3C-silicon carbide [F-43m, #216], N–B complex (NC–BC), 3C polytype, charge +1, spin 1/2, about Cs symmetry, nucleus: Si with 2 C at 1.87 Å, 1 B at 1.91 Å and 1 N at 1.92 Å, 1.91 Å from the atom with the most spin; r2SCAN on HSE06 geometries (remark: the isotropic part lacks core polarization); isotropic hyperfine interaction with the ²⁹Si nucleus: 23.8 MHz; anisotropic HF interaction constant b for ²⁹Si (defined by A∥ = a + 2b): 0.55 MHz